* unsupported (001) nanosheet comprising 6 cationic layers of orthorhombic Pca21-HfO<sub>2</sub>, polar axis c, 1×2 cell, with 2 × (OH⁻ added on the positive face and H⁺ added on the negative face), doped with 1 Si for Hf per 52 Å² cell, dopants in the middle layers: r2SCAN on r2SCAN+rVV10 geometries (remark: not checked against measurements; sensitive to the arrangement of H; its sign can depend on which middle layer the dopants took) doping-induced shift of the vacuum level at the positive polar face relative to that at the negative polar face 1.03 eV
* hexagonal hafnium (P6<sub>3</sub>/mmc), (0001) I2 intrinsic stacking fault, under 3% compressive strain along the plane's normal, counting the work against that constant stress: RPBE on r2SCAN geometries (remark: not checked against measurements) fault energy per unit area 351 mJ/m²
* the gas-phase ion-pair formation e⁻ + InMeI → InI⁺ + CH3⁻ + e⁻: CCSD(T)//ωB97X-D3(BJ) (remark: not checked against measurements) E<sub>th</sub> (thermochemical, 0 K) 9.33 eV
* gas-phase electron-impact dissociative ionization TaCl + e⁻ → Cl⁺ + Ta + 2e⁻: PBE0-D3(BJ)//ωB97X-D3(BJ) (remark: not checked against measurements; a ground state's spin is unsure; an atom's spin-orbit lowering may be too small) E<sub>th</sub> (thermochemical, 0 K) 17.30 eV
* reaction of 1 mol of IrF<sub>6</sub> gas with 3/4 mol of Si<sub>2</sub>H<sub>6</sub> gas yielding 1 mol of solid Ir, 3/2 mol of SiF<sub>4</sub> gas and 9/4 mol of H<sub>2</sub> gas: ωB97M(2) with measured sublimation enthalpies (remark: the same calculation in ωB97M-V missed its lab check) ΔH_298K for the reaction -15.21 eV
* isolated neutral Br–Pd diatomic system, lowest electronic state found, relative to the separate atoms: scalar-relativistic MP2 (remark: not checked against measurements; less sure, as one determinant describes the pair poorly) V(r = 0.5 Å) 2361.8 eV
* the reaction Rh(C2H4)(acac)* → Rh(C2H4)* + acac* on Rh(211), acac: acetylacetonate: RPBE//rev-vdW-DF2 (remark: this method puts whole depositions too far uphill) Δ<sub>r</sub>E for separately adsorbed species -0.77 eV
* reaction 4/3 AlH3(N(CH3)3)(g) + 2 MoOCl3(g) → Mo(s) + MoO2Cl2(g) + 4/3 AlCl3(g) + 4/3 N(CH3)3(g) + 2 H2(g): optB88-vdW//rev-vdW-DF2 (remark: this method missed its lab check, putting depositions too far uphill) reaction energy without zero-point or thermal corrections -3.41 eV, Δ<sub>r</sub>G at 200 °C, p<sub>i</sub> = 1 bar for every gas -4.54 eV, Δ<sub>r</sub>G at 300 °C, p<sub>i</sub> = 1 bar for every gas -4.76 eV, Δ<sub>r</sub>G at 400 °C, p<sub>i</sub> = 1 bar for every gas -4.97 eV
* aluminum arsenide, C-O pair (C<sub>As</sub>–O<sub>As</sub>), in its lowest form at each charge: HSE (remark: the pair may not be bound; not checked against measurements) relaxation volume ΔV<sub>rel</sub> of the -2 charge state, Fermi energy at the valence band edge -52.6 Å^3, defect relaxation volume in charge state -2 at E<sub>F</sub> = E<sub>CBM</sub> -46.0 Å^3, biaxial strain coefficient of the defect formation energy ((001) plane, tensile positive), lowest value over all orientations, charge state -2, Fermi energy at the valence-band edge 201 meV/%, maximum dE_f/dε over defect orientations for biaxial tensile strain in the (001) plane, q = -2, E<sub>F</sub> at the VBM 377 meV/%, lowest slope of formation energy vs. tensile strain among defect orientations, uniaxial stress along [110], charge -2, Fermi level at the valence band maximum 49 meV/%, max ∂E<sub>form</sub>/∂ε for [110] uniaxial stress, tension positive, maximum taken over orientations, charge state q = -2, ε<sub>F</sub> = VBM 188 meV/%
* Be and Ge co-doped wurtzite AlN (8.33% and 8.33% of cation sites, respectively), stress-free, one quasi-random Al40Be4Ge4N48 cell, single domain: r²SCAN (remark: not checked against measurements) elastic stiffness C<sub>11</sub> 401 GPa, elastic stiffness C<sub>12</sub> 133 GPa, elastic stiffness C<sub>13</sub> 102 GPa, elastic stiffness C<sub>33</sub> 375 GPa, elastic stiffness C<sub>44</sub> 121 GPa
* Al vacancy on Al/Ti-terminated L10 TiAl(101), ideal cut: GGA-PBEsol (remark: the same calculation in r2SCAN missed its lab check on pure metals' adatoms; its lowest form is Ti vacancy plus Ti on Al's site; a lower path may exist; may include the magnetism of the slab's underside; uses lower magnetic states in which it wasn't relaxed) activation energy for migration along [010] 1.07 eV, diffusion activation energy Q = E<sub>f</sub> + E<sub>m</sub> along [010], stoichiometric crystal at 300 °C 2.38 eV, hopping barrier along [010] measured from the deepest metastable state on the hop path 0.87 eV, E<sub>m⊥</sub>, migration barrier perpendicular to the [010] direction 3.08 eV, Arrhenius activation energy for diffusion (formation + migration) at right angles to [010], stoichiometric material at 300 °C 4.39 eV, transition-state energy above the lowest-lying metastable state on the migration path across [010] 2.88 eV
* N vacancy with added 2 F near the interface of Si3N4 on Si(001), 0.1 Å into the Si from interface 1: TASK (remark: one site in one model; shallow levels aren't counted) preferred charge state for a Fermi level at the Si valence-band edge 1 e, equilibrium charge state at E<sub>F</sub> = E<sub>C</sub> in Si 0.00 e
* amorphous In-Ga-Zn oxide (In:Ga:Zn = 3:1:2), In atom (bonded to 6 O at 2.10 to 2.25 Å), defect-free, quenched sample 1: LAK on r2SCAN geometries (remark: such values missed their lab check, which had only other elements; a learned potential made the glass; the sign means little, as η is near 1) C_Q(¹¹⁵In) 145 MHz
* wz-Al<sub>0.75</sub>Sc<sub>0.25</sub>N with a cation-site Y concentration of 8.33%, (0001) film at 0% biaxial strain, one quasi-random Al32Sc12Y4N48 cell, lowest unconstrained path found for polarization reversal in 48 formula units: HSE06 on r2SCAN+rVV10 geometries (remark: not checked against measurements) ferroelectric switching energy barrier 61.6 meV per formula unit
* diamond cubic Si (Fd-3m), As on Si's site next to Zn on Si's site, charge 0, spin 1/2, about Cs symmetry, nucleus: Si with 4 Si at 2.35 to 2.36 Å, 3.81 Å from the atom with the most spin, mean of 2 alike, the lower in isotropic coupling's size of 2 such: HSE (remark: the isotropic part lacks core polarization) ²⁹Si isotropic hyperfine coupling constant -5.37 MHz, axial spin-dipolar term b of the ²⁹Si A-tensor (A∥ = a<sub>iso</sub> + 2b) -2.54 MHz
* GeClI<sub>2</sub>⁻ + Cl dissociation channel of electron attachment to an isolated GeCl<sub>2</sub>I<sub>2</sub> molecule: CCSD(T)//ωB97X-D3(BJ) (remark: not checked against measurements) E<sub>th</sub> (thermochemical, 0 K) -0.19 eV
* a-InGaZnO<sub>4</sub> at a low density of 5.24 g/cm³, In atom (bonded to 4 O; 3.73 Å from the defect) at an O vacancy holding one H (charge +1; as H on metal; the missing O was bonded to 1 In and 2 Zn; nearest metals In at 1.9 Å, Zn at 2.2 Å, Zn at 2.3 Å, Zn at 3.3 Å and In at 4.1 Å): r²SCAN (remark: such values missed their lab check, which had only other elements; a learned potential made the glass; includes a lasting rearrangement of the glass) C_Q(¹¹⁵In) -207 MHz, electric field gradient asymmetry parameter 0.67
* aqueous Si-Sn scission with F⁻ as the etching species (SiH<sub>2</sub>(OH)-SnH<sub>3</sub> cluster for SiGeSn), 3 further explicit waters, etchant at 1 mol/L, direct path with no adduct: ωB97M-V/SMD//B3LYP-D4 (remark: this method missed its lab check; a lower path may exist) electronic part (gas phase) of the Gibbs activation barrier at 25 °C -107.4 kJ/mol, continuum solvation contribution to ΔG‡ at 25 °C 85.4 kJ/mol, zero-point energy contribution to the Gibbs free energy of activation at 25 °C 13.1 kJ/mol, thermal enthalpy component of the free energy barrier at 25 °C -4.3 kJ/mol, entropy term (-TΔS) of the free energy barrier at 25 °C 61.7 kJ/mol
* clean Co(0001), surface Co atom (bonded to H and 9 Co, and to Si of the adsorbate; 0.1 Å above the adsorbate-free surface's top heavy atom; one of 4 alike) beside reacted Si2H6 (split into H4Si2 (on Co) and 2 × H (on Co)), coverage 1.19 per nm²: r2SCAN on r2SCAN+rVV10 geometries (remark: other products may be lower) Co Bader charge (ground state) -0.01 e, atoms-in-molecules (AIM) charge on Co with the core vacancy present and its charge counted -0.09 e, local spin magnetic moment on Co in the ground state 1.60 μB, μ<sub>spin</sub>(Co) with the core hole 0.40 μB, spread of the Co 2p3/2 initial-state shifts across like atoms (highest minus lowest) 0.08 eV
* isolated neutral He–Xe diatomic system, lowest electronic state found, relative to the separate atoms: scalar-relativistic CCSD(T) (remark: the same calculation in r2SCAN missed its lab check on noble gases' repulsion below 80 eV) V(r = 1.6 Å) 5.661 eV, V(r = 1.8 Å) 3.079 eV, V(r = 2 Å) 1.629 eV, V(r = 2.2 Å) 0.838 eV, V(r = 2.4 Å) 0.417 eV, V(r = 2.6 Å) 0.199 eV
* NHCl⁺ → Cl⁺ + NH in the gas phase: ωB97M-V//ωB97X-D3(BJ) (remark: not checked against measurements; a ground state's spin is unsure) ΔE<sub>diss</sub>(0 K) 5.23 eV
* Si dangling bond (backed by two O and one Si) with added F near the interface of SiO2 on Si0.75Ge0.25(110) strained to Si, 1.4 Å into the amorphous SiO2 from interface 1: r²SCAN (remark: one site in one model; the site was built around H, so may be tight; a lower structure may be missing; not checked against measurements) defect passivation energy with a reservoir of F<sub>2</sub> molecules and a mid-gap Fermi level in Si<sub>0.75</sub>Ge<sub>0.25</sub> (negative for an exothermic reaction) -5.83 eV, passivation reaction energy (negative if exothermic) from HF, releasing 1/2 H2 (Fermi level at mid-gap of Si0.75Ge0.25) -3.01 eV
* aqueous conversion of [Co(H2PO2)(H2O)5]⁺ (octahedral, quartet, ligand bound by 1 O) to [Co(H2PO2)(H2O)4]⁺ (trigonal bipyramidal, quartet, ligand bound by 1 O), balanced by liquid water; ligand, in any protonation state: hypophosphite: r2SCAN-D4/SMD//B3LYP-D4 with no outer waters (remark: not checked against measurements) standard Gibbs energy difference (products − reactants) at 25 °C 23.1 kJ/mol
* (0001)-oriented β-Si<sub>3</sub>N<sub>4</sub> with surface concentrations of 6.0 × 10¹⁴ NH<sub>2</sub>/cm² and 6.0 × 10¹⁴ NH/cm², C atom (in C8H10O2Ru; bonded to 2 H, C and Ru; one of 2 alike) of the adsorbed product of the step Ru(dmbd)(CO)3 → Ru(dmbd)(CO)2* + CO (dmbd = 2,3-dimethylbutadiene), coverage 0.67 per nm²: r2SCAN+rVV10 (remark: the product may have lower forms) bond length d(C-H) 1.08 Å, bond distance R(C–C) 1.44 Å, bond length d(C-Ru) 2.20 Å, height above the topmost non-hydrogen atom of the adsorbate-free surface 2.6 Å
* hydroxylated α-cristobalite SiO<sub>2</sub>(101) with 4.9 single silanols per nm², reaction O-Hf(MeCp)2(OMe)* + NH3 → O-Hf(MeCp)2(NH2)* + MeOH (co-reactant's ligand exchange; following O-H* + Hf(MeCp)2Me(OMe) → O-Hf(MeCp)2(OMe)* + CH4; the grafted Hf is bonded to one O of the surface), 1.63 nm² cell: r2SCAN+rVV10 zero-point vibrational contribution to the activation energy out of the adsorbed precursor state -0.01 eV, change in the transition-state energy on including ZPE, versus separated reactants 0.10 eV, ΔE<sub>ZPE</sub> of adsorption, prior to reaction 0.11 eV, zero-point vibrational energy (ZPVE) correction to the reaction energy between separated reactants and separated products -0.01 eV
* cubic titanium carbide (Fm-3m): r²SCAN Bader charge of Ti (on the site beside 6 C) 1.78 e, Bader charge of C (on the site beside 6 Ti) -1.78 e
* polar o-phase (Pca21) HfO<sub>2</sub>(001) with RuAl(110) top and bottom contacts shorted together, 8 cation planes thick, CsCl-type RuAl strained to fit the film, abrupt single-domain model, polarization counted from cubic fluorite: r2SCAN+rVV10 (remark: not checked against measurements) zero-field out-of-plane polarisation of the structure at the film centre, referenced to the cubic fluorite phase 60.0 μC/cm², electric displacement D at the film center 61.2 μC/cm², through-thickness strain in the middle of the film relative to bulk strained to the same in-plane lattice -0.3 %, mean cation–anion relative polar displacement along the plane normal in the bulk 0.29 Å
* amorphous TiO<sub>2</sub> with 4.1 OH/nm², (cyclopentadienyl)tris(dimethylamido)hafnium adsorbed, 1.46 nm² cell, gas at 10 Pa: transition-state theory on HSE06-D3(BJ)//r2SCAN+rVV10 (remark: not checked against measurements; one patch of a glass that a learned potential made; the adsorbed molecule has a nearly broken bond) log10 of the equilibrium fractional coverage by the intact molecule at 250 °C, ignoring reactions -0.6
* zinc-blende SiGe (F-43m), Sb on Si's site next to interstitial H, an ordered alloy, net spin 0 μB at charge +2 and 1 μB at charge +1, in a metastable form at charge +1: HSE (remark: one charge is never the lowest (negative U); the pair isn't bound at some charges; such values missed their lab check) emission linewidth at 0 K for electron capture by the +2 charge state 0.09 eV, PL FWHM (0 K, hole capture, initial charge +1) 0.09 eV
* an isolated pair of neutral F and Fe atoms, lowest electronic state found, relative to the separate atoms: scalar-relativistic PBE0 (remark: not checked against measurements) V(r = 0.125 Å) 11312.9 eV, V(r = 0.15 Å) 8183.1 eV, V(r = 0.2 Å) 4645.1 eV, V(r = 0.25 Å) 2881.3 eV, V(r = 0.3 Å) 1921.9 eV, V(r = 0.35 Å) 1344.9 eV
* interstitial O in amorphous Ga-Zn oxide (Ga:Zn = 1:2), at a site where it rests at charge 0 as a peroxide ion, with O bonded to Ga at 1.89 Å, Zn at 1.98 Å, and O bonded to Zn at 1.96 Å, Zn at 1.98 Å: r²SCAN (remark: a learned potential made the glass; not checked against measurements, and a related check on crystals missed; the RPA puts such levels lower in energy; one site in one model) E<sub>c</sub> − ε(0/2-) 1.14 eV
* the coincidence interface of Cu(111) with Si-terminated 3C-SiC(111), matched at 13:9 surface cells, rotated by 13.9°, SiC strained by -1.4% and -1.4%: RPBE (remark: not checked against measurements; an idealized interface) work of separation for cleavage within the Cu, with its interfacial layer left attached 2.10 J m⁻²